C₄F₇Gd₇Na₂ [R3̄m, rhombohedral]
functional: GGA-PBE
calculated density: 6.74 g/cm³
energy relative to competing phases: 94 meV atom⁻¹
E_coh per atom: 5.34 eV/atom
electronic DOS g(EF): 0.02 per eV per atom

KBrO3 [R3m]
functional: r²SCAN+rVV10
calculated density: 3.42 g/cm³
energy relative to competing phases: 115 meV atom⁻¹
E_coh per atom: 2.91 eV/atom
experiment: density = 3.27 g/cm³

copper magnesium manganese oxide (CuMgMn₃O₈) [C2/m, monoclinic]
functional: r²SCAN
calculated density: 4.54 g/cm³
E_coh per atom: 4.74 eV/atom

ClNZr₂ [P3̄m1, trigonal]
functional: r²SCAN+rVV10
calculated density: 5.60 g/cm³
energy relative to competing phases: 18 meV atom⁻¹
E_coh per atom: 6.31 eV/atom
electronic DOS g(EF): 0.45 per eV per atom

titanium molybdenum nitride (TiMo₂N₃) [P3̄m1, trigonal]
functional: GGA-PBE
calculated density: 7.85 g/cm³
energy relative to competing phases: 188 meV atom⁻¹
E_coh per atom: 6.27 eV/atom
electronic DOS g(EF): 0.49 per eV per atom

BaF₂O₅Ru₂ [C2, monoclinic]
functional: r²SCAN
calculated density: 5.56 g/cm³
energy relative to competing phases: 87 meV atom⁻¹
E_coh per atom: 4.95 eV/atom

CoZnGa2 [P42/mnm]
functional: r²SCAN+rVV10
calculated density: 7.36 g/cm³
E_coh per atom: 3.36 eV/atom
electronic DOS g(EF): 0.233 per eV per atom

mercury scandium oxide (HgSc₂O₄) [Fd3̄m, cubic]
functional: GGA-PBE
calculated density: 6.15 g/cm³
energy relative to competing phases: 45 meV atom⁻¹
E_coh per atom: 5.56 eV/atom

sodium lanthanum cobalt phosphide (NaLaCo₄P₄) [P4/mmm, tetragonal]
functional: r²SCAN
calculated density: 5.91 g/cm³
energy relative to competing phases: 8 meV atom⁻¹
E_coh per atom: 4.51 eV/atom
electronic DOS g(EF): 0.52 per eV per atom

Gd2Co7-type Co₇La₂
functional: r²SCAN
calculated density: 8.25 g/cm³
energy relative to competing phases: 91 meV atom⁻¹
E_coh per atom: 4.49 eV/atom
electronic DOS g(EF): 0.90 per eV per atom

MgAs2O4 [P21]
functional: GGA-PBE
calculated density: 3.45 g/cm³
energy relative to competing phases: 23 meV atom⁻¹
E_coh per atom: 4.50 eV/atom

I₃OTa [C2/m, monoclinic]
functional: r²SCAN+D4
calculated density: 6.01 g/cm³
energy relative to competing phases: 5 meV atom⁻¹